Computed values

When Mg2Zn2S3Se [P3m1] is calculated with SevenNet-l3i5 (machine-learned potential), the elastic modulus C44 is 17.35 GPa, the Voigt-Reuss-Hill Poisson ratio ν_VRH is 0.342, the longitudinal wave speed c_L in a polycrystal is 5.106 km/s, the polycrystalline transverse sound velocity is 2.505 km/s and the Debye temperature from elastic constants is 296.3 K. We ran PBEsol+D3 on Ga8Se5S3 [P3m1] and found that its calculated band gap is 0.79 eV.